r2SCAN run on La2CuGaS5 [Cmc2_1, No. 36] finished: average La Bader charge = 1.91 e, average Cu Bader charge = 0.48 e, average Ga Bader charge = 1.31 e, average S Bader charge = -1.12 e
r2SCAN run on CsCO3 [P2_1/c, No. 14] finished: average Cs Bader charge = 0.92 e, average C Bader charge = 2.30 e, average O Bader charge = -1.07 e